Computed values

* Nb₂S (#129): DFT-r2SCAN mean atomic volume 17.7 A^3/atom
* ilmenite-type MnMgO₃: r2SCAN+U shear modulus μ 103 GPa, E 260 GPa
* In₃AsS₂ (#71), (011) facet: DFT-r2SCAN E_surf 0.31 J m-2
* CoFe₆Mn (#166): DFT-r2SCAN maximum local magnetic moment 3.44 Bohr magnetons, magnetization 2.61 T, abs((N_↑ − N_↓)/(N_↑ + N_↓)) at EF 44 %, FM stabilisation energy against the most favourable competing order 45 meV per magnetic atom
* Bi₅MgLa₃ (#193): DFT-PBEsol ρ_calc 9.30 g/cm3, formation energy with respect to competing phases 10 meV per atom, N(EF) 0.58 per eV per atom
* BaGa2As2 (P21/c): DFT-r2SCAN r2SCAN electronic dielectric constant 11.51
* InHfIr₂ (#139): DFT-r2SCAN shear modulus μ 106 GPa, E 274 GPa
* In₄SbTe₃ (#139), (001) facet: r2SCAN+rVV10 E_surf 0.41 J m-2
* Al₄AuRu₃ (#123): DFT-r2SCAN shear modulus μ 102 GPa, E 260 GPa
* Bi₂Si₂O₇ (#12): DFT-r2SCAN self-trapped hole level depth 1.00 eV, STH binding energy 0.241 eV
* PtCaSi (#198): DFT-r2SCAN mean atomic volume 21.3 A^3/atom
* RhMn₃Sc₂Si₄ (#115): DFT-r2SCAN magnetic moment 0.14 μB per atom
* CaAs₂O₆ (#162): DFT-r2SCAN elongation of the equilibrium crystal habit 1, flatness of the minimum-surface-energy crystal shape 1.12, weighted surface energy of the Wulff shape 0.89 J m-2, nanoparticle formation energy (size 5 nm) -1.851 eV/atom, ECS sphericity 0.92, A({0001})/A_total from the Wulff construction 0.0 %
* bcc magnesium: DFT-r2SCAN ρ_calc 1.79 g/cm3, cohesive energy 1.68 eV/atom, N(EF) 0.381 per eV per atom [experiment: Mg (P63/mmc): density = 1.74 g/cm³ (cast), cohesive energy = 36 kcal/mol (0 K, sublimation energy)]
* IrFeSrO₆ (#149): DFT-HSE06 calculated Eg (direct) 1.36 eV
* Co3Pt2Ga8 (Cmmm): DFT-PBEsol shear modulus μ 52 GPa, E 140 GPa